DFT results

Calculations on a Ga atom (bonded to 4 O; 3.16 Å from the defect) at an O vacancy (charge +2; the missing O was bonded to 1 In, 1 Ga and 1 Zn; nearest metals Ga at 2.3 Å, In at 2.5 Å, Zn at 2.7 Å, Ga at 2.7 Å and Ga at 3.2 Å) in am-InGaZnO4 with HSE06 on r2SCAN geometries (remark: such values missed their lab check; a learned potential made the glass) yield a ⁷¹Ga C_Q of -21.1 MHz.
Calculations on a Ga atom (bonded to 5 O; 3.05 Å from the defect) at interstitial H (charge -1; as a hydroxyl; nearest metals In at 2.4 Å, In at 2.6 Å, In at 2.7 Å, In at 2.8 Å and Ga at 3.1 Å) in amorphous In-Ga oxide (In:Ga = 2:1) with r2SCAN (remark: such values missed their lab check; a learned potential made the glass; metals trap two of the electrons, and in HSE06 such forms are almost never as stable as charge +1) yield a ⁷¹Ga C_Q of 15.4 MHz and a quadrupole asymmetry parameter η of 0.73.
Calculations on a Ga atom (bonded to 5 O; to 6 O without the defect; 2.24 Å from the defect) at an O vacancy holding two H (charge 0; as two H on metals; the missing O was bonded to 4 Ga; nearest metals Ga at 1.8 Å, Ga at 2.1 Å, Ga at 2.2 Å, Ga at 2.3 Å and Ga at 3.2 Å) in am-Ga2O3 with r2SCAN (remark: such values missed their lab check; a learned potential made the glass) yield a ⁷¹Ga C_Q of -19.6 MHz and a quadrupole asymmetry parameter η of 0.20.
Calculations on a Ga atom (bonded to 4 O; 2.80 Å from the defect) at interstitial H (charge -1; as a hydroxyl; nearest metals Ga at 2.4 Å, Zn at 2.5 Å, Ga at 2.8 Å, Ga at 2.9 Å and In at 3.0 Å) in a-InGaZnO (In:Ga:Zn = 4:2:3) with r2SCAN (remark: such values missed their lab check; a learned potential made the glass; it may ionize in a larger cell; metals trap two of the electrons, and in HSE06 such forms are almost never as stable as charge +1; includes a lasting rearrangement of the glass) yield a ⁷¹Ga C_Q of 13.0 MHz and a quadrupole asymmetry parameter η of 0.79.